First-principles data

r2SCAN+rVV10 gives the reaction SiH3CH3(g) → SiH2CH3* + H* (dissociative adsorption) at the two atoms of one dimer (bare Ge and bare Ge) on otherwise H-covered Ge(001) with a (2×1) reconstruction (2.56 nm² surface cell) a formed Si-Ge bond length in the final state (FS) of 2.38 Å and a formed H-Ge bond length in the final state (FS) of 1.54 Å.
r2SCAN+rVV10 predicts that the reaction SiHCl(g) → SiHCl* (addition to dangling bonds; the Si atom bridges the two sites) at the two atoms of one dimer (bare Ge and bare Ge) on otherwise Cl-covered Si(001)-2×1 (2.36 nm² cell) has a R_Si–Ge (product, shorter of two bonds formed) of 2.34 Å and a length of the longer of the two newly formed Si–Ge bonds in the product of 2.35 Å.